DFT results

| Formula | Case | Functional | Remark | Result |
|---|---|---|---|---|
| amorphous Al2O3 with 7.2 OH per nm² | reaction [C2H5O]* + Mo(CO)6 → [C2H5O]Mo(CO)5* + CO at a full inhibitor layer of ethanol (bound by EtOH + OH* → C2H5O* + H2O; 5.4 per nm²), 1.11 nm² cell | r2SCAN+rVV10 | one patch of a glass that a learned potential made; the slab has a lower form | Bader charge of the reacting O atom at the transition state -1.35 e; Bader charge of the reacting Mo atom at the transition state 1.42 e; Bader charge of the reacting C atom at the transition state 1.21 e |
| amorphous SiO2 with 4.1 OH per nm² | reaction O-H* + MoO2Cl2 → O-MoO2Cl* + HCl at a full inhibitor layer of aniline (bound by aniline + OH* → C6H6N* + H2O; 3.4 per nm²), 1.45 nm² cell | r2SCAN+rVV10 | one patch of a glass that a learned potential made; the slab has a lower form | Bader charge of the reacting O atom at the transition state -1.50 e; Bader charge of the reacting H atom at the transition state 0.46 e; Bader charge of the reacting Mo atom at the transition state 2.57 e; Bader charge of the reacting Cl atom at the transition state -0.48 e |
| a-HfO$_{2}$ with a surface OH coverage of 6.7 per nm² | reaction Hf(NMe2)4 → HfC8H24N4(H)* (in which the surface's O-H bond parts, with what it took from the surface in brackets; Hf(NMe2)4 = tetrakis(dimethylamido)hafnium) at a full inhibitor layer of chlorotrimethylsilane (bound by SiMe3Cl + H* → SiC3H9* + HCl; 2.5 per nm²), less one molecule per cell,, 1.19 nm² cell | r2SCAN+rVV10 | one patch of a glass that a learned potential made | Bader charge of the reacting O atom at the transition state -1.34 e; Bader charge of the reacting H atom at the transition state 0.57 e; Bader charge of the reacting N atom at the transition state -1.23 e |